First-principles data

We ran AM05 on V (space group Im-3m) (-2% biaxial strain in the (111) plane) and found that its average DOS within approximately ±0.2 eV of the Fermi level is 1.738 states/eV per atom, its Fermi-surface average of v_F is 3.996 10⁵ m/s, its strain energy per atom is 3.824 meV/atom and its half-trace of the in-plane stress tensor (compression negative) is -3.117 GPa.

When Cr₃Ge (space group Pm3̄n) (uniaxial ε_[111] = +1%, ε_⊥ = 0) is calculated with DFT (LDA), the average DOS within approximately ±0.2 eV of the Fermi level is 0.761 states/eV per atom.

When RuPtP (space group F4̄3m) (under biaxial strain of +0.5% in the (110) plane) is calculated with LAK, the average DOS within approximately ±0.2 eV of the Fermi level is 0.323 states/eV per atom and the Fermi-surface average of v_F is 8.999 10⁵ m/s.

When RhSn₂ (space group I4/mcm) (+2% (110) biaxial strain, out-of-plane dimension fixed) is calculated with BLYP, the average DOS within approximately ±0.2 eV of the Fermi level is 0.440 states/eV per atom.

We ran mTASK on V₄MnRu (space group P4/mmm) (under +1.5% shear between [100] and [001]) and found that its average DOS within approximately ±0.2 eV of the Fermi level is 0.542 states/eV per atom.

We ran DFT-PBEsol on Zr₃Nb₃Ir₂ (space group Pmm2) and found that its average DOS within approximately ±0.2 eV of the Fermi level is 0.823 states/eV per atom.

When TiMoTaC3 (space group P3m1) (-3% uniaxial strain along [0001]) is calculated with DFT-r2SCAN, the average DOS within approximately ±0.2 eV of the Fermi level is 0.386 states/eV per atom, the strain energy per atom is 13.73 meV/atom and the longitudinal stress in uniaxial tension (+) or compression (−) is -13.75 GPa.

When CaCuAsF (space group P4/nmm) (+1% uniaxial strain along [100], other dimensions held) is calculated with MS1, the average DOS within approximately ±0.2 eV of the Fermi level is 0.326 states/eV per atom.